Simulation summary

When SrPt4P6 (C2/c, #15) (elements: metals) is calculated with r2SCAN (remark: another defect is cheaper), the lowest antisite pair formation energy is 6.28 eV. We ran r²SCAN+rVV10 on TlInSb2 (I-42d) and found that its ⟨γ⟩_Wulff is 0.48 J m-2, its dominant facet family's share of the equilibrium crystal shape (ECS) area is 40 %, its particle flatness (Wulff model) is 1, its elongation of the crystal's equilibrium form is 1.08, its sphericity (Wulff construction) is 0.95 and its formation energy of a 5-nanometer particle is 0.101 eV/atom. When O vacancy in rhombohedral LaOF (R-3m) is calculated with the study of a defect in DD-RSH-CAM (with r²SCAN's lattice and size correction), the DD-RSH-CAM donor ionisation energy E_CBM − E_D of the anion vacancy is 1.77 eV and the distance of the deepest charge transition level from the closer band edge, calculated with DD-RSH-CAM is 2.64 eV. When KTiO2 (R-3m, #166) is calculated with r2SCAN (remark: the magnetic order is undecided), the magnetic moment is 0.00 Bohr magnetons per atom. We ran PBEsol on NaScTe (I4/mmm, #139) and found that its formation enthalpy is -0.77 eV/atom. When Sc4SeS3 (Cmmm) is calculated with r2SCAN, the magnetic moment is 0.00 Bohr magnetons per atom. We ran r²SCAN+rVV10 on Cs2Rb2PdTe2Cl2 (Cmcm) and found that its mean atomic volume is 34.2 Å^3/atom. When Ta7WSi16 (P222, #16) is calculated with r2SCAN, the theoretical density is 9.11 g/cm3, the decomposition energy (negative if stable) is 50 meV atom⁻¹, the cohesive energy E_c is 6.16 eV/atom and the DOS(E_F) is 0.23 per eV per atom. When the (101) surface of Ge2Se3S (C2) is calculated with r²SCAN+rVV10, the ionization potential (semilocal DFT) is 6.11 eV and the depth of the conduction band minimum below the vacuum level in semilocal DFT is 4.21 eV. When Ca4Al2Sb2Se3 (P-3m1, #164) is calculated with HSE06, the computed E_g^dir is 1.99 eV and the computed band gap in the presence of spin-orbit coupling is 0.78 eV. When PbLa2Se4 (I-42d, #122) is calculated with r²SCAN+rVV10, the shear modulus G is 29 GPa and the elastic modulus (E) is 76 GPa. When SiC (P21, #4) is calculated with r2SCAN, the formation enthalpy is -0.26 eV/atom. In the lab, SiC (phase not stated) shows a formation enthalpy of -65 kJ/mol, or -0.337 eV/atom (298 K). When raspite-type PbWO4 is calculated with r2SCAN, the formation enthalpy is -2.08 eV/atom. In the lab, PbWO4 (I41/a) shows a formation enthalpy of -1122 kJ/mol (298 K). We ran r²SCAN+U on CuVO3 (C2/m, #12) and found that its bulk modulus B is 96 GPa. When Mn3FeTa2N6 (P21, #4) is calculated with r2SCAN, the shear modulus G is 44 GPa and the elastic modulus (E) is 118 GPa. When Sr3Ag2As3 (Cmcm) is calculated with r2SCAN, the mean atomic volume is 27.0 Å^3/atom.